Calculated properties

compound; system; theory; remark; result
InGaZnO4 with an amorphous structure; O atom (bonded to 2 In and 1 Ga at 1.81 to 2.10 Å), defect-free, melt-quenched sample 8; r2SCAN with semicore states; "such values missed their lab check; a learned potential made the glass"; ¹⁷O quadrupole coupling constant (C_Q) 5.67 MHz
Si–Si bond oxidation by H2O2 in the presence of HCl in water (SiH2(SiH3)-SiH3 cluster model of Si); +3 explicit H2O, [preassociated etchant] = 1 M, one-step oxidation; ωB97M-V/C-PCM//B3LYP-D4; "this method missed its lab check; the change with temperature is unreliable"; common logarithm of the transition-state theory (TST) rate per bond per second with 1 molar pre-associated etchant at 80 °C -9.7
bare W(110) surface; "reaction [C2H3O2]* + MoO2Cl2 → Cl* + [C2H3O2]MoO2Cl* at a full inhibitor layer of acetic acid (bound by AcOH → C2H3O2* + ½ H2; 7.4 per nm²), less one molecule per cell,, lateral cell area: 1.48 nm²"; rev-vdW-DF2//r2SCAN+rVV10; "not checked against measurements; from a constrained structure, not a true saddle"; "transition-state energy relative to the separated reactants 0.25 eV; ΔE‡ (from the adsorbed state) 1.20 eV"
F_i in a-In-Zn-O (In:Zn = 1:1); fluoride site at q = -1, bond lengths F–Zn 2.10 and 2.11 Å, F–In 2.29 Å, EF at the CBM, relative to ½F2; HISS; "a learned potential made the glass; not checked against measurements; one site in one model"; E_form, charge state -1 -2.91 eV